Computed values

HfZrTiSeS5 (Cm) was studied in rVV10, where its volume equals 22.4 Å³/atom.
Al$_2$As$_4$Ga$_5$Sb$_3$ (R3m) was studied in DFT (LDA), where its volume equals 24.7 Å³/atom.
BeZnSeTe (Pmm2) (+3.6% uniaxial strain along [001]) was studied in SCAN, where its energy relative to the unstrained cell equals 5.876 meV/atom and its uniaxial stress, positive in tension equals 2.561 GPa.
SrPtTe (I41md) was studied in DFT-HSE06, where its shear modulus (Hill average) equals 21.66 GPa, its Young's modulus (Hill average) equals 58.89 GPa, its elastic constant C11 equals 107.4 GPa, its elastic constant C12 equals 33.81 GPa, its elastic constant C13 equals 54.54 GPa and its elastic constant C33 equals 144.2 GPa.
Within HISS, Pb3SnSe4 (C2/m) is found to have a volume of 28.6 Å³/atom.
Al$_5$AsInSb$_5$ (P3m1) (under an applied pressure of 6 GPa) was studied in B1WC, where its calculated smallest direct gap equals 1.639 eV.
Within DFT-HSE06, OSSr$_2$ (R$\bar{3}$m) is found to have a volume of 22.0 Å³/atom.
Within DFT-r2SCAN, ILaO$_4$Y$_2$ (P4/mmm) is found to have a volume of 19.2 Å³/atom.
PPdSc (F$\bar{4}$3m) was studied in PET-OMat-S (machine-learned potential), where its lowest optical phonon at the zone centre (negative if imaginary) equals 204.0 cm⁻¹, its mean lattice thermal conductivity at 300 K equals 10.12 W/(m K) and its mean lattice thermal conductivity at 300 K with a single isotope of each element equals 10.63 W/(m K).
NbIrCo (P63/mmc) (at 4 GPa) was studied in DFT-HSE06, where its lowest optical phonon at the zone centre (negative if imaginary) equals 127.3 cm⁻¹.
Within WC, Ag$_2$NiPd$_2$ (P2/m) is found to have a net magnetic moment of 0.14 μB/atom.
Experimentally, Se (P3121) has a thermal conductivity of 2 W/(m K) (298 K), a thermal conductivity of 1.31 W/(m K) (gray (trigonal), in the basal plane, 298 K) and a thermal conductivity of 4.52 W/(m K) (gray (trigonal), along c, 298 K). Within PET-MAD-S 1.6+D3(BJ) (machine-learned potential), trigonal Se (P3121) is found to have a mean lattice thermal conductivity at 300 K of 1.357 W/(m K), a lattice thermal conductivity across the c axis at 300 K of 0.477 W/(m K), a lattice thermal conductivity along the c axis at 300 K of 3.117 W/(m K) and a mean lattice thermal conductivity at 300 K with a single isotope of each element of 1.374 W/(m K).
HLiSe (Cc) (+0.8% uniaxial strain parallel to [001]) was studied in DFT-PBEsol, where its volume equals 17.6 Å³/atom.
C$_3$Hf$_2$Ti (I4/mmm) was studied in DFT-PBEsol, where its phonon-limited resistivity at 300 K equals 19.7 μΩ cm.
Within LAK, Ge$_3$SiTiW (Cm) (remark: doubtful: it includes the strain energy of another functional's geometry) is found to have a formation energy of -0.01 eV/atom.
Within DFT-HSE06, Ge$_2$NbO$_8$Y (I$\bar{4}$) (lattice fixed to that of ScGe$_2$NbO$_8$) is found to have a calculated smallest direct gap of 4.782 eV.